Calculated properties

With r2SCAN meta-GGA, we obtain for orthorhombic Ba<sub>6</sub>Ti<sub>5</sub>OS<sub>15</sub> (C222<sub>1</sub>) a mean Bader basin volume (Ba) of 26.1 Å³, a mean Bader basin volume (Ti) of 8.7 Å³, a mean Bader basin volume (O) of 14.7 Å³ and a mean Bader basin volume (S) of 28.0 Å³.